DFT results

Q: What does r2SCAN+D3(BJ) give for AlAsSiS [P3m1]?
A: The a is 3.633 Å, the cell length c is 7.847 Å, the volumetric mass density is 3.001 g/cm³ and the ⟨d_NN⟩ is 2.340 Å.

Task: estimate the r²SCAN result for LiCdInSe₃ [Cm] (-1.2% biaxial strain parallel to (001)).
Answer: a 13.93 Å, lattice parameter b 4.184 Å, cell length c 6.098 Å, volumetric mass density 4.865 g/cm³, ⟨d_NN⟩ 2.546 Å and shortest Se nearest-neighbour distance 2.494 Å